DFT results

Task: estimate the DFT-r2SCAN result for a (010)-oriented orthorhombic Ca3Zn8 surface in Immm (Ca3Zn8-terminated, with Ca3Zn8 beneath).
Answer: electron work function 3.60 eV

Task: estimate the DFT-r2SCAN result for a (001)-oriented tetragonal Ti2ON surface in P4/mmm (TiN-terminated, with TiO beneath).
Answer: electron work function 2.71 eV

Q: What does r2SCAN+rVV10 give for a (11-2)-oriented monoclinic La6As3PS2 surface in C2/m (La6As3PS2-terminated, with La6As3PS2 beneath)?
A: The electron work function is 2.84 eV.

Q: What does DFT-r2SCAN give for a (100)-oriented cubic Sr2CrReO6 surface in Fm-3m (CrReO4-terminated, with Sr2O2 beneath)?
A: The electron work function is 3.82 eV.

Q: What does DFT-r2SCAN give for the (001) surface of Ti3TaO8 in P2 (ending in 2 O over Ti and Ta)?
A: The electron work function is 4.18 eV.

Task: estimate the DFT-r2SCAN result for a (111)-oriented cubic Ni8N surface in Fm-3m (N-terminated, with 4 Ni beneath).
Answer: electron work function 5.50 eV

Q: What does DFT-r2SCAN give for a (100)-oriented cubic EuSn3 surface in Pm-3m (terminated by a half layer of EuSn, with 2 Sn beneath)?
A: The electron work function is 2.72 eV.

Q: What does DFT-r2SCAN give for the (10-10) surface of AlB2-type MgB2 in P6/mmm (ending in half a plane of Mg over B)?
A: The electron work function is 3.99 eV.

Task: estimate the DFT-r2SCAN result for the (0001) surface of NbC in P63/mmc (ending in half a plane of Nb over C, Nb, C, Nb and C).
Answer: electron work function 3.22 eV
As measured, NbC (Fm-3m) has a work function of 4.02 eV (298 K).

Task: estimate the DFT-r2SCAN result for a (100)-oriented tetragonal HfCuSiAs surface in P4/nmm (HfCuSiAs-terminated, with HfCuSiAs beneath).
Answer: electron work function 4.54 eV

Task: estimate the DFT-r2SCAN result for a (211)-oriented filled skutterudite EuFe4P12 surface (P-terminated, with EuFe2 beneath).
Answer: electron work function 4.01 eV

Task: estimate the DFT-r2SCAN result for the (001) surface of Y4In2O in P21/m (ending in In over Y).
Answer: electron work function 3.65 eV